DFT results

When HfCl4 adsorbed on a full inhibitor layer of acetylacetone (enol) (bound by Hacac → C5H7O2* + ½ H2; 2.5 per nm²) on bare (0001) face of ruthenium (1.57 nm² cell, gas at 10 Pa) is calculated with transition-state theory on r2SCAN+rVV10 (remark: not checked against measurements; with estimated vibrations), the log10 θeq of the intact molecule at 250 °C, neglecting reactions is -1.3.
We ran transition-state theory on optB88-vdW//r2SCAN+rVV10 on (tert-butyl)phosphine adsorbed on Si(100)-(2×1) with Cl-Si-Si-Cl surface dimers (one Cl per dimer atom) (1.18 nm² cell, gas at 10 Pa) (remark: not checked against measurements) and found that its log10 θeq of the intact molecule at 250 °C, neglecting reactions is -8.8.
We ran transition-state theory on rev-vdW-DF2//r2SCAN+rVV10 on MoOCl4 adsorbed on a full inhibitor layer of trimethoxy(propyl)silane (bound by Si(nPr)(OMe)3 → SiC5H13O2* + CH2O* + ½ H2; 2.0 per nm²) on bare (110) face of molybdenum (1.54 nm² cell, gas at 10 Pa) (remark: not checked against measurements; with estimated vibrations) and found that its log10 θeq of the intact molecule at 400 °C, neglecting reactions is 0.0.
We ran transition-state theory on r2SCAN+rVV10 on Mo(CO)6 adsorbed on a full inhibitor layer of benzotriazole (bound by benzotriazole + OH* → C6H4N3* + H2O; 2.1 per nm²) on amorphous SiO2 with 4.1 OH/nm² (1.45 nm² cell, gas at 10 Pa) (remark: not checked against measurements; one patch of a glass that a learned potential made; the slab has a lower form; with estimated vibrations) and found that its log10 θeq of the intact molecule at 250 °C, neglecting reactions is -6.7.
When tetrakis(ethylmethylamido)hafnium adsorbed on a full inhibitor layer of (dimethylamino)trimethylsilane (bound by SiMe3(NMe2) → SiC5H14N* + ½ H2; 2.0 per nm²), less one molecule per cell, on bare (110) face of tungsten (1.48 nm² cell, gas at 10 Pa) is calculated with transition-state theory on optB88-vdW//r2SCAN+rVV10 (remark: not checked against measurements; with estimated vibrations), the log10 θeq of the intact molecule at 250 °C, neglecting reactions is -1.0.
We ran transition-state theory on ωB97M-V//r2SCAN+rVV10 on bis(cyclopentadienyl)dimethylhafnium adsorbed on amorphous Al2O3 with 7.2 OH/nm² (1.11 nm² cell, gas at 10 Pa) (remark: not checked against measurements; includes a surface proton's move; one patch of a glass that a learned potential made; the slab has a lower form) and found that its log10 θeq of the intact molecule at 250 °C, neglecting reactions is -6.5.
We ran transition-state theory on rev-vdW-DF2//r2SCAN+rVV10 on B2H6 adsorbed on Si0.5Ge0.5(100)-(2×1) slab with one Cl adsorbed on each atom of the surface dimers (1.22 nm² cell, gas at 10 Pa) (remark: not checked against measurements; one random arrangement of the alloy) and found that its log10 θeq of the intact molecule at 250 °C, neglecting reactions is -8.8.
We ran transition-state theory on optB88-vdW//r2SCAN+rVV10 on MoF6 adsorbed on a full inhibitor layer of butanethiol (bound by BuSH → C4H9S* + ½ H2; 5.6 per nm²) on bare TiN(100) (1.78 nm² cell, gas at 10 Pa) (remark: not checked against measurements; its electronic state is in doubt; the adsorbed precursor is ionized, so this holds only at about one per cell; the reference layer relaxed to a lower form; with estimated vibrations) and found that its log10 θeq of the intact molecule at 400 °C, neglecting reactions is -5.4.
We ran transition-state theory on r2SCAN+rVV10 on HfI4 adsorbed on clean C54-TiSi2(001) (1.57 nm² cell, gas at 10 Pa) (remark: not checked against measurements; the slab has a lower form) and found that its log10 θeq of the intact molecule at 250 °C, neglecting reactions is 0.0.
We ran transition-state theory on optB88-vdW//r2SCAN+rVV10 on tetrakis(dimethylamido)hafnium adsorbed on a full inhibitor layer of butylamine (bound by BuNH2 + OH* → C4H10N* + H2O; 4.2 per nm²) on amorphous HfO2 with 6.7 OH/nm² (1.19 nm² cell, gas at 10 Pa) (remark: not checked against measurements; one patch of a glass that a learned potential made; with estimated vibrations) and found that its log10 θeq of the intact molecule at 250 °C, neglecting reactions is -6.2.
When phenylphosphonic acid adsorbed on bare (111) face of copper (0.88 nm² cell, gas at 10 Pa) is calculated with transition-state theory on rev-vdW-DF2//r2SCAN+rVV10 (remark: this method missed its lab check on desorption), the log10 θeq of the intact molecule at 250 °C, neglecting reactions is -4.1.
When bis(ethylcyclopentadienyl)ruthenium adsorbed on a full inhibitor layer of (dimethylamino)trimethylsilane (bound by SiMe3(NMe2) + H* → SiC3H9* + C2H7N; 3.4 per nm²), less one molecule per cell, on amorphous TiO2 with 4.1 OH/nm² (1.46 nm² cell, gas at 10 Pa) is calculated with transition-state theory on HSE06-D3(BJ)//r2SCAN+rVV10 (remark: not checked against measurements; one patch of a glass that a learned potential made; with estimated vibrations), the log10 θeq of the intact molecule at 250 °C, neglecting reactions is -5.1.
We ran transition-state theory on HSE06-D3(BJ)//r2SCAN+rVV10 on tricarbonyl(cycloheptatriene)molybdenum adsorbed on a full inhibitor layer of acetylacetone (enol) (bound by Hacac + NH2* → C5H7O2* + NH3; 3.4 per nm²) on amorphous Si3N4 film surface with NH2 and NH site densities of 4.3 and 4.3 nm⁻², respectively (1.16 nm² cell, gas at 10 Pa) (remark: not checked against measurements; one patch of a glass that a learned potential made; the slab has a lower form; with estimated vibrations) and found that its log10 θeq of the intact molecule at 250 °C, neglecting reactions is -8.6.
When HfCl4 adsorbed on a full inhibitor layer of aniline (bound by aniline + OH* → C6H6N* + H2O; 3.6 per nm²) on OH-covered wurtzite CoO(0001) (5.7 bridging OH/nm²) as a model for the native oxide on Co (1.40 nm² cell, gas at 10 Pa) is calculated with transition-state theory on r2SCAN+rVV10 (remark: not checked against measurements; with estimated vibrations), the log10 θeq of the intact molecule at 250 °C, neglecting reactions is 0.0.
We ran transition-state theory on HSE06-D3(BJ)//r2SCAN+rVV10 on tetrakis(dimethylamido)hafnium adsorbed on a full inhibitor layer of butanal (bound by butanal + H* → C4H9O*; 3.0 per nm²), less one molecule per cell, on hydroxylated m-ZrO2(-111) with 4.5 bridging OH/nm² (1.33 nm² cell, gas at 10 Pa) (remark: not checked against measurements; with estimated vibrations) and found that its log10 θeq of the intact molecule at 250 °C, neglecting reactions is -0.6.